With r2SCAN meta-GGA, we obtain for a neutral Va_{Rh} center (site 5 of 5) in CrFeRh14 [P4/mmm, no. 123] (32-atom cell) (remark: doubtful) a mean radial displacement of the defect's first coordination shell (positive outward) of -0.028 angstrom and a largest displacement magnitude among host-lattice atoms of 0.058 angstrom.

With r2SCAN meta-GGA, we obtain for a neutral Ca-on-Al antisite (5-fold site) in Ca2MgZn4Al3 [P-4m2] (30-atom cell) a mean radial displacement of the defect's first coordination shell (positive outward) of 0.401 angstrom and a largest displacement magnitude among host-lattice atoms of 0.520 angstrom.

With r2SCAN meta-GGA, we obtain for a neutral Va_{Ge} center (site 3 of 12) in ordered Ge0.75Si0.25 [Pm, no. 6] (64-atom cell) a mean radial displacement of the defect's first coordination shell (positive outward) of -0.281 angstrom and a largest displacement magnitude among host-lattice atoms of 0.419 angstrom.

With r2SCAN meta-GGA, we obtain for a neutral Va_{Sb} center in copper antimony disulfide (CuSbS2) [P-1, no. 2] (32-atom cell) a mean radial displacement of the defect's first coordination shell (positive outward) of -0.140 angstrom and a largest displacement magnitude among host-lattice atoms of 0.871 angstrom.

With r2SCAN meta-GGA, we obtain for a neutral Y_{Cu} center in Y2Ni4CuP3 [P-4m2, no. 115] (40-atom cell) a mean radial displacement of the defect's first coordination shell (positive outward) of 0.157 angstrom and a largest displacement magnitude among host-lattice atoms of 0.157 angstrom.

With r2SCAN meta-GGA, we obtain for a neutral Ti vacancy (site 3 of 3) in Ti5Ru6Sb [Immm] (24-atom cell) a mean radial displacement of the defect's first coordination shell (positive outward) of 0.028 angstrom and a largest displacement magnitude among host-lattice atoms of 0.075 angstrom.

Calculations on a neutral Ba-on-In antisite (site 1 of 3) in BaAg6In6 [C2/m] (26-atom cell) with r2SCAN meta-GGA yield a mean radial displacement of the defect's first coordination shell (positive outward) of 0.124 angstrom and a largest displacement magnitude among host-lattice atoms of 0.246 angstrom.

With r2SCAN+D3(BJ), we obtain for a neutral Se vacancy (site 3 of 5) in In7GaTe3Se5 [P3m1] (48-atom cell) a mean radial displacement of the defect's first coordination shell (positive outward) of -0.334 angstrom and a largest displacement magnitude among host-lattice atoms of 0.522 angstrom.

With r2SCAN meta-GGA, we obtain for a neutral Va_{Bi} center in Ti2MoBi [P4/mmm, no. 123] (32-atom cell) a mean radial displacement of the defect's first coordination shell (positive outward) of -0.050 angstrom and a largest displacement magnitude among host-lattice atoms of 0.142 angstrom.

With r2SCAN meta-GGA, we obtain for a neutral Te-on-Sn antisite in Tl2MnSnTe4 [I-42m] (32-atom cell) (remark: not the ground state) a mean radial displacement of the defect's first coordination shell (positive outward) of 0.144 angstrom and a largest displacement magnitude among host-lattice atoms of 0.168 angstrom.

Calculations on a neutral Va_{F} center (site 5 of 6) in CaTl2HgF6 [P1, no. 1] (30-atom cell) with HSE06 hybrid DFT yield a mean radial displacement of the defect's first coordination shell (positive outward) of -0.082 angstrom and a largest displacement magnitude among host-lattice atoms of 0.599 angstrom.

Calculations on a neutral Sn vacancy (site 2 of 3) in Ba2AgZn3Sn4 [P-4m2] (30-atom cell) with r2SCAN meta-GGA yield a mean radial displacement of the defect's first coordination shell (positive outward) of 0.074 angstrom and a largest displacement magnitude among host-lattice atoms of 0.141 angstrom.

With r2SCAN meta-GGA, we obtain for a neutral Va_{Sr} center (9-fold site) in Sr3Cu2Ge3 [Cmcm, no. 63] (32-atom cell) (remark: doubtful: the cell, or its vacuum, may be too small for this result) a mean radial displacement of the defect's first coordination shell (positive outward) of -0.106 angstrom and a largest displacement magnitude among host-lattice atoms of 1.509 angstrom.

With r2SCAN meta-GGA, we obtain for a neutral Va_{As} center (site 4 of 7) in In4GaAl2As7 [Cm, no. 8] (42-atom cell) a mean radial displacement of the defect's first coordination shell (positive outward) of -0.248 angstrom and a largest displacement magnitude among host-lattice atoms of 0.480 angstrom.

Calculations on a neutral Zn vacancy in Cu2ZnI4 [P-42m] (28-atom cell) with r2SCAN meta-GGA yield a mean radial displacement of the defect's first coordination shell (positive outward) of -0.053 angstrom and a largest displacement magnitude among host-lattice atoms of 0.104 angstrom.

Calculations on a neutral Fe_{Al} center in FeAlF6 [R-3, no. 148] (32-atom cell) with HSE06 hybrid DFT yield a mean radial displacement of the defect's first coordination shell (positive outward) of 0.113 angstrom and a largest displacement magnitude among host-lattice atoms of 0.210 angstrom.

Calculations on a neutral As_{Al} center (next to 1 As and 3 P) in GaAl6P4As3 [Imm2, no. 44] (28-atom cell) with r2SCAN meta-GGA yield a mean radial displacement of the defect's first coordination shell (positive outward) of 0.135 angstrom and a largest displacement magnitude among host-lattice atoms of 0.143 angstrom.

Calculations on a neutral C_{N} center (next to 6 Nb) in Ta3Nb2C2N3 [P3m1, no. 156] (40-atom cell) with r2SCAN meta-GGA yield a mean radial displacement of the defect's first coordination shell (positive outward) of -0.006 angstrom and a largest displacement magnitude among host-lattice atoms of 0.015 angstrom.

Calculations on a neutral Va_{Sc} center in Sc6In2O [Fm-3m, no. 225] (36-atom cell) with r2SCAN meta-GGA yield a mean radial displacement of the defect's first coordination shell (positive outward) of 0.109 angstrom and a largest displacement magnitude among host-lattice atoms of 0.117 angstrom.

With r2SCAN meta-GGA, we obtain for a neutral Va_{B} center in BaAg2BSe4 [I-42m, no. 121] (32-atom cell) a mean radial displacement of the defect's first coordination shell (positive outward) of -0.038 angstrom and a largest displacement magnitude among host-lattice atoms of 0.094 angstrom.

With r2SCAN meta-GGA, we obtain for a neutral Pt_{Ga} center in CaScPt2Ga2 [P-3m1, no. 164] (36-atom cell) a mean radial displacement of the defect's first coordination shell (positive outward) of -0.012 angstrom and a largest displacement magnitude among host-lattice atoms of 0.182 angstrom.

With r2SCAN meta-GGA, we obtain for a neutral Th_{K} center (site 2 of 2) in K2ThSnSe4 [P2/m, no. 10] (32-atom cell) a mean radial displacement of the defect's first coordination shell (positive outward) of -0.306 angstrom and a largest displacement magnitude among host-lattice atoms of 0.324 angstrom.

With r2SCAN meta-GGA, we obtain for a neutral Va_{K} center in Rb2KAt3 [P-3m1, no. 164] (24-atom cell) a mean radial displacement of the defect's first coordination shell (positive outward) of 0.078 angstrom and a largest displacement magnitude among host-lattice atoms of 0.087 angstrom.

Calculations on a neutral Va_{Ga} center (site 1 of 3) in Ca2Cu3ZnGa4 [P-4m2, no. 115] (30-atom cell) with r2SCAN meta-GGA yield a mean radial displacement of the defect's first coordination shell (positive outward) of -0.092 angstrom and a largest displacement magnitude among host-lattice atoms of 0.253 angstrom.